Calculated properties

Formula  Symmetry  System  Theory  Remark  Result
orthorhombic NiGe  Pnma  -  PBE  -  formation energy -0.3 eV/atom
ordered Hf0.5Ti0.5O2  P21  neutral Hf antisite on the Ti site, 24-atom cell, from the pure elements  PBEsol  doubtful  formation energy -1.6 eV